DFT results

rhombohedral Au7In6Sn2 (R3), Ge(Sn) center (10-fold site), 1/4 substitution by PBEsol -> density of states within about 0.4 eV of the Fermi level 0.364 states/eV per atom